Relaxed structures from a DFT study of Ni on Mo's site beside an adatom of H in free-standing monolayer 2H-MoS2

They can include metastable forms and reference structures, such as a clean host or a free molecule. Learned potentials proposed many of the starting structures, and made any amorphous part.

A slab (HMo35NiS72, charge +2, net moment 1 μB), relaxed in rev-vdW-DF2:
109
Lattice="19.0201 0 0 -9.5101 16.4719 0 0 0 19" pbc="T T F"
S 9.498 1.835 7.323
S 12.652 1.841 7.294
S 15.815 1.849 7.266
S -0.012 1.854 7.293
S -1.595 4.606 7.28
S 1.597 4.565 7.308
S 4.77 4.561 7.336
S 7.927 4.577 7.328
S 11.084 4.587 7.314
S 14.246 4.593 7.297
S -3.179 7.331 7.314
S 0.002 7.321 7.31
S 3.179 7.311 7.318
S 6.35 7.321 7.321
S 9.514 7.329 7.328
S 12.672 7.335 7.323
S -4.763 10.079 7.349
S -1.594 10.07 7.328
S 1.583 10.061 7.315
S 4.763 10.06 7.316
S 7.949 10.074 7.33
S -0.014 12.811 7.327
S 3.154 12.8 7.303
S 6.334 12.8 7.304
S 4.686 15.543 7.27
S 7.819 15.53 7.254
S -1.597 15.557 7.347
S 1.559 15.556 7.309
S 3.196 1.784 7.388
S 6.346 1.825 7.356
S 11.1 10.08 7.354
S -6.345 12.836 7.421
S -3.185 12.82 7.368
S 9.563 12.85 7.381
S -4.767 15.56 7.419
S -8.056 15.653 7.726
Ni 18.582 0.177 8.709
Mo -1.601 2.778 8.831
Mo 6.267 16.459 8.821
Mo 6.365 0.008 8.945
Mo 9.511 0.006 8.897
Mo 12.66 0.009 8.866
Mo 4.775 2.75 8.933
Mo 1.627 2.761 8.894
Mo 7.934 2.753 8.908
Mo 11.089 2.753 8.881
Mo 14.246 2.753 8.854
Mo -0.004 5.481 8.871
Mo 3.177 5.482 8.89
Mo 6.348 5.498 8.898
Mo 9.51 5.497 8.893
Mo 12.674 5.497 8.882
Mo 15.841 5.488 8.87
Mo -1.585 8.229 8.885
Mo 1.589 8.228 8.882
Mo 4.762 8.233 8.887
Mo 7.927 8.241 8.896
Mo 11.095 8.238 8.906
Mo 14.262 8.232 8.898
Mo -3.166 10.976 8.918
Mo 0.002 10.976 8.892
Mo 3.172 10.977 8.88
Mo 6.35 10.981 8.886
Mo 9.514 10.989 8.926
Mo 12.68 10.968 8.944
Mo -1.579 13.726 8.918
Mo 1.583 13.726 8.882
Mo 4.738 13.728 8.863
Mo 7.903 13.713 8.879
Mo -7.884 13.695 9.047
Mo -4.739 13.724 8.979
Mo 3.251 0.01 9.058
S -0.01 1.724 10.31
S 7.925 15.598 10.33
S 12.678 1.837 10.439
S 15.84 1.827 10.4
S -1.591 4.563 10.434
S 14.259 4.57 10.44
S 0.002 7.309 10.446
S 3.169 12.809 10.445
S 6.315 12.82 10.444
S 4.73 15.56 10.431
S 9.525 1.838 10.467
S 3.19 1.887 10.533
S 6.373 1.852 10.502
S 1.573 4.581 10.457
S 4.767 4.6 10.477
S 7.934 4.589 10.47
S 11.097 4.579 10.456
S -3.167 7.305 10.453
S 3.173 7.318 10.455
S 6.342 7.328 10.466
S 9.507 7.319 10.469
S 12.68 7.311 10.467
S -4.738 10.037 10.489
S -1.57 10.048 10.467
S 11.086 10.046 10.498
S 1.593 10.057 10.453
S 4.757 10.067 10.452
S 7.915 10.062 10.474
S -3.131 12.789 10.509
S 0.019 12.803 10.466
S 9.471 12.809 10.518
S -1.545 15.556 10.491
S 1.59 15.558 10.452
S -6.288 12.747 10.556
S -4.655 15.551 10.566
S -7.802 15.509 10.746
H -7.005 15.034 11.746

A slab (HMo35NiS72, charge +1), relaxed in rev-vdW-DF2:
109
Lattice="19.0201 0 0 -9.5101 16.4719 0 0 0 19" pbc="T T F"
S 9.498 1.83 7.33
S 12.658 1.835 7.303
S 15.825 1.845 7.274
S -0.013 1.906 7.277
S -1.597 4.632 7.279
S 1.597 4.583 7.31
S 4.764 4.56 7.342
S 7.924 4.572 7.335
S 11.086 4.581 7.322
S 14.25 4.592 7.303
S -3.179 7.341 7.319
S 0.002 7.336 7.315
S 3.178 7.319 7.324
S 6.346 7.317 7.329
S 9.513 7.323 7.335
S 12.674 7.331 7.33
S -1.593 10.077 7.335
S 1.583 10.067 7.323
S 4.761 10.061 7.324
S 7.943 10.066 7.341
S -0.014 12.813 7.335
S 3.158 12.803 7.315
S 6.339 12.797 7.31
S 4.7 15.539 7.279
S 7.853 15.53 7.277
S 1.563 15.555 7.319
S 3.186 1.787 7.384
S 6.342 1.82 7.359
S -4.761 10.08 7.353
S 11.105 10.07 7.359
S -6.354 12.834 7.421
S -3.187 12.821 7.373
S 9.557 12.82 7.384
S -4.781 15.558 7.421
S -1.6 15.555 7.353
S -8.106 15.662 7.747
Ni 18.556 0.268 8.713
Mo -1.595 2.809 8.829
Mo 6.28 16.449 8.828
Mo 6.357 0.003 8.947
Mo 9.51 0.002 8.903
Mo 12.668 0.003 8.874
Mo 4.77 2.745 8.933
Mo 7.93 2.747 8.913
Mo 11.091 2.747 8.887
Mo 1.63 2.778 8.892
Mo 14.253 2.752 8.858
Mo -0.005 5.498 8.874
Mo 3.173 5.491 8.896
Mo 6.344 5.493 8.903
Mo 9.51 5.491 8.899
Mo 12.676 5.493 8.887
Mo 15.841 5.5 8.874
Mo -1.586 8.238 8.891
Mo 1.589 8.236 8.889
Mo 4.759 8.233 8.895
Mo 7.925 8.232 8.903
Mo 11.096 8.231 8.913
Mo 14.263 8.235 8.904
Mo -3.167 10.979 8.923
Mo 0.002 10.98 8.899
Mo 3.172 10.978 8.889
Mo 6.342 10.978 8.895
Mo 9.518 10.969 8.933
Mo 12.685 10.965 8.947
Mo -1.581 13.725 8.923
Mo 1.583 13.726 8.891
Mo 4.746 13.728 8.873
Mo 7.92 13.672 8.891
Mo 3.223 0.008 9.047
Mo -4.746 13.721 8.979
Mo 11.115 13.678 9.047
S -0.016 1.77 10.314
S 7.969 15.601 10.314
S 12.686 1.835 10.443
S 15.854 1.828 10.397
S -1.591 4.582 10.44
S 14.264 4.568 10.443
S 4.746 15.559 10.44
S 6.365 1.846 10.503
S 9.523 1.834 10.471
S 3.177 1.884 10.527
S 1.571 4.592 10.46
S 4.761 4.594 10.479
S 7.931 4.582 10.474
S 11.098 4.573 10.46
S -3.167 7.313 10.459
S 0.001 7.319 10.453
S 3.17 7.322 10.462
S 6.339 7.322 10.471
S 9.507 7.313 10.474
S 12.683 7.307 10.471
S -4.738 10.04 10.494
S 11.094 10.037 10.503
S -1.572 10.055 10.474
S 1.592 10.062 10.461
S 4.754 10.065 10.462
S 7.912 10.052 10.478
S -3.138 12.793 10.511
S 0.016 12.806 10.474
S 3.172 12.811 10.452
S 6.319 12.815 10.46
S 9.467 12.779 10.526
S -1.554 15.555 10.494
S 1.593 15.558 10.459
S -6.297 12.747 10.559
S -4.678 15.552 10.559
S -7.839 15.507 10.728
H -7.032 15.042 11.726

A slab (HMo35NiS72, net moment 1 μB), relaxed in rev-vdW-DF2:
109
Lattice="19.0201 0 0 -9.5101 16.4719 0 0 0 19" pbc="T T F"
S 9.501 1.828 7.347
S 12.662 1.83 7.319
S 15.833 1.84 7.286
S -0.002 1.911 7.287
S -1.591 4.638 7.29
S 1.602 4.59 7.32
S 11.09 4.579 7.339
S 14.256 4.591 7.318
S -3.177 7.344 7.335
S 0.002 7.34 7.332
S 3.176 7.324 7.34
S 6.344 7.319 7.347
S 12.678 7.331 7.347
S 1.58 10.069 7.34
S 4.755 10.06 7.34
S 3.154 12.8 7.332
S 6.335 12.79 7.321
S 4.696 15.531 7.29
S 7.85 15.516 7.285
S 1.561 15.551 7.336
S 3.199 1.794 7.393
S 6.345 1.819 7.375
S 4.764 4.565 7.359
S 7.926 4.572 7.352
S 9.514 7.323 7.352
S -4.761 10.083 7.367
S -1.595 10.08 7.351
S 7.938 10.064 7.359
S 11.107 10.069 7.375
S -6.362 12.841 7.431
S -3.192 12.825 7.388
S -0.017 12.813 7.351
S 9.555 12.807 7.393
S -4.791 15.563 7.431
S -1.602 15.554 7.367
S -8.142 15.684 7.758
Ni 18.522 0.284 8.708
Mo -1.585 2.816 8.835
Mo 6.277 16.436 8.835
Mo 9.509 -0.001 8.919
Mo 4.775 2.748 8.947
Mo 7.933 2.746 8.928
Mo 11.096 2.744 8.902
Mo 14.258 2.749 8.869
Mo 1.655 2.786 8.903
Mo -3.173 5.502 8.889
Mo -0.002 5.501 8.887
Mo 3.17 5.5 8.911
Mo 6.345 5.494 8.919
Mo 9.512 5.49 8.915
Mo 12.681 5.491 8.902
Mo -4.754 8.238 8.919
Mo -1.585 8.242 8.907
Mo 1.588 8.24 8.906
Mo 4.756 8.236 8.912
Mo 7.925 8.231 8.919
Mo 11.098 8.23 8.928
Mo -3.169 10.981 8.938
Mo -0.001 10.982 8.916
Mo 3.168 10.977 8.906
Mo 6.332 10.977 8.911
Mo 9.517 10.964 8.947
Mo 7.922 13.648 8.903
Mo -1.584 13.726 8.938
Mo 1.579 13.724 8.907
Mo 4.744 13.723 8.888
Mo 3.158 16.469 8.889
Mo 6.354 -0.001 8.959
Mo -6.332 10.971 8.959
Mo -4.754 13.727 8.989
Mo 3.214 0.028 9.052
Mo 11.095 13.678 9.052
S -0.003 1.753 10.306
S 7.984 15.597 10.308
S 15.866 1.821 10.4
S 6.366 1.842 10.514
S 9.526 1.832 10.485
S 12.693 1.831 10.455
S 3.186 1.892 10.54
S -1.584 4.58 10.453
S 1.574 4.594 10.477
S 4.76 4.598 10.491
S 7.932 4.581 10.488
S 11.103 4.571 10.474
S 14.272 4.564 10.454
S -3.165 7.314 10.473
S 0.001 7.321 10.467
S 3.168 7.326 10.48
S 6.338 7.323 10.486
S 9.509 7.313 10.488
S 12.687 7.307 10.485
S -4.74 10.045 10.508
S 11.098 10.039 10.514
S -1.575 10.058 10.489
S 1.588 10.064 10.478
S 4.749 10.065 10.48
S 7.909 10.052 10.491
S -3.147 12.798 10.522
S 0.012 12.807 10.489
S 3.17 12.811 10.467
S 6.317 12.811 10.477
S 9.465 12.77 10.538
S -1.559 15.554 10.508
S 1.593 15.556 10.474
S 4.75 15.553 10.453
S -6.31 12.759 10.567
S -4.694 15.559 10.568
S -7.87 15.527 10.716
H -7.062 15.06 11.715

A slab (HMo35NiS72, charge -1), relaxed in rev-vdW-DF2:
109
Lattice="19.0201 0 0 -9.5101 16.4719 0 0 0 19" pbc="T T F"
S 12.665 1.825 7.327
S 15.84 1.836 7.292
S 0.01 1.912 7.295
S -1.587 4.643 7.295
S 1.605 4.596 7.327
S 11.091 4.578 7.35
S 14.262 4.592 7.328
S -3.175 7.347 7.346
S 0.002 7.343 7.344
S 3.152 12.798 7.343
S 6.332 12.784 7.326
S 1.559 15.548 7.346
S 4.696 15.525 7.295
S 7.86 15.507 7.295
S 3.209 1.795 7.407
S 6.344 1.815 7.392
S 9.5 1.825 7.359
S 4.761 4.569 7.374
S 7.924 4.571 7.366
S 3.173 7.329 7.352
S 6.342 7.32 7.362
S 9.514 7.324 7.366
S 12.68 7.332 7.359
S -4.761 10.087 7.38
S -1.597 10.083 7.362
S 1.576 10.071 7.351
S 4.75 10.059 7.351
S 7.934 10.064 7.374
S 11.11 10.07 7.392
S -6.369 12.849 7.441
S -3.199 12.828 7.405
S -0.021 12.813 7.362
S 9.56 12.795 7.407
S -4.802 15.563 7.441
S -1.606 15.551 7.38
S -8.178 15.703 7.774
Ni 18.513 0.293 8.701
Mo -1.582 2.821 8.837
Mo 6.276 16.431 8.837
Mo 7.934 2.744 8.94
Mo 11.098 2.741 8.911
Mo 14.264 2.746 8.873
Mo 1.671 2.798 8.913
Mo -3.167 5.505 8.897
Mo 0 5.503 8.897
Mo 3.164 5.509 8.924
Mo 6.344 5.495 8.932
Mo 9.513 5.489 8.926
Mo 12.685 5.49 8.911
Mo -4.752 8.24 8.93
Mo -1.585 8.246 8.918
Mo 1.586 8.244 8.917
Mo 4.751 8.238 8.924
Mo 7.923 8.231 8.932
Mo 11.101 8.229 8.94
Mo -0.003 10.983 8.927
Mo 3.163 10.976 8.917
Mo 6.321 10.978 8.923
Mo 7.923 13.626 8.912
Mo 1.576 13.722 8.917
Mo 4.744 13.72 8.896
Mo -0.002 16.467 8.93
Mo 3.159 16.462 8.896
Mo 4.776 2.751 8.961
Mo -6.327 10.978 8.972
Mo -3.17 10.982 8.95
Mo 9.515 10.96 8.96
Mo -4.763 13.731 9.003
Mo -1.586 13.726 8.95
Mo -3.161 16.462 8.972
Mo 3.214 0.039 9.065
Mo 11.083 13.669 9.064
S 0.005 1.739 10.3
S 8.007 15.598 10.299
S 15.872 1.817 10.399
S 6.366 1.838 10.524
S 9.529 1.829 10.494
S 12.699 1.827 10.459
S -1.579 4.577 10.461
S 1.573 4.598 10.491
S 4.757 4.603 10.502
S 7.932 4.58 10.499
S 11.107 4.569 10.482
S 14.278 4.561 10.459
S -3.163 7.315 10.483
S 0 7.322 10.476
S 3.164 7.331 10.493
S 6.335 7.324 10.497
S 9.51 7.313 10.499
S 12.69 7.305 10.494
S -4.74 10.048 10.52
S 11.101 10.039 10.524
S -1.576 10.06 10.501
S 1.584 10.067 10.49
S 4.743 10.066 10.493
S 7.902 10.051 10.502
S -3.153 12.802 10.533
S 0.01 12.807 10.501
S 3.169 12.811 10.476
S 6.315 12.811 10.49
S -1.561 15.553 10.52
S 1.594 15.554 10.483
S 4.757 15.55 10.461
S 3.188 1.898 10.551
S -6.319 12.766 10.584
S 9.46 12.761 10.551
S -4.705 15.561 10.585
S -7.901 15.542 10.711
H -7.09 15.073 11.708

A slab (HMo35NiS72, charge -2, net moment 1 μB), relaxed in rev-vdW-DF2:
109
Lattice="19.0201 0 0 -9.5101 16.4719 0 0 0 19" pbc="T T F"
S 12.661 1.825 7.337
S 15.828 1.843 7.303
S 0.011 1.91 7.303
S -1.588 4.64 7.304
S 1.6 4.608 7.33
S 14.26 4.594 7.337
S 6.32 12.783 7.33
S 4.698 15.527 7.304
S 7.863 15.508 7.303
S 3.196 1.784 7.419
S 6.339 1.812 7.399
S 9.498 1.824 7.367
S 4.755 4.566 7.383
S 7.92 4.571 7.376
S 11.089 4.579 7.359
S -3.172 7.347 7.352
S 0.003 7.346 7.351
S 3.172 7.33 7.361
S 6.34 7.321 7.372
S 9.512 7.327 7.376
S 12.68 7.334 7.367
S -4.752 10.082 7.384
S -1.589 10.08 7.368
S 1.579 10.07 7.358
S 4.749 10.06 7.361
S 7.933 10.071 7.383
S 11.11 10.076 7.399
S -6.344 12.836 7.435
S -3.182 12.819 7.407
S -0.014 12.808 7.368
S 3.151 12.797 7.351
S 9.563 12.812 7.418
S -4.777 15.547 7.434
S -1.596 15.546 7.384
S 1.561 15.545 7.352
S -8.118 15.669 7.771
Ni 18.489 0.307 8.723
Mo -1.608 2.825 8.849
Mo 6.26 16.452 8.849
Mo 7.93 2.741 8.947
Mo 11.094 2.741 8.919
Mo 14.258 2.749 8.885
Mo 1.648 2.814 8.911
Mo -3.165 5.511 8.905
Mo 0 5.509 8.904
Mo 3.159 5.51 8.932
Mo 6.339 5.494 8.941
Mo 9.51 5.49 8.935
Mo 12.683 5.493 8.919
Mo -4.748 8.239 8.937
Mo -1.583 8.246 8.926
Mo 1.586 8.246 8.926
Mo 4.749 8.239 8.934
Mo 7.921 8.235 8.941
Mo 11.101 8.233 8.947
Mo 0.001 10.981 8.935
Mo 3.162 10.976 8.926
Mo 6.318 10.981 8.932
Mo 7.899 13.638 8.911
Mo 1.577 13.719 8.926
Mo 4.739 13.717 8.904
Mo 0.001 16.464 8.936
Mo 3.155 16.457 8.905
Mo 4.766 2.746 8.966
Mo -6.314 10.975 8.976
Mo -3.16 10.977 8.956
Mo 9.515 10.971 8.966
Mo -4.742 13.719 9.004
Mo -1.576 13.72 8.956
Mo -3.151 16.452 8.976
Mo 3.246 0.007 9.059
Mo 11.124 13.658 9.058
S 0.003 1.744 10.306
S 8.002 15.598 10.305
S 15.858 1.825 10.417
S 6.359 1.833 10.527
S 9.525 1.827 10.5
S 12.693 1.825 10.467
S 3.17 1.882 10.541
S -1.582 4.581 10.47
S 1.568 4.6 10.5
S 4.75 4.597 10.508
S 7.928 4.578 10.505
S 11.104 4.57 10.489
S 14.276 4.567 10.467
S -3.16 7.316 10.492
S 0 7.324 10.486
S 3.163 7.331 10.502
S 6.334 7.324 10.505
S 9.509 7.317 10.505
S 12.69 7.309 10.5
S -4.732 10.044 10.526
S 11.102 10.048 10.527
S -1.571 10.058 10.51
S 1.586 10.066 10.5
S 4.743 10.067 10.502
S 7.904 10.06 10.508
S -3.139 12.794 10.54
S 0.015 12.803 10.51
S 3.168 12.81 10.486
S 6.311 12.814 10.499
S 9.466 12.784 10.542
S -1.554 15.547 10.526
S 1.594 15.551 10.492
S 4.752 15.552 10.47
S -6.296 12.756 10.59
S -4.684 15.546 10.591
S -7.878 15.53 10.691
H -7.074 15.064 11.697
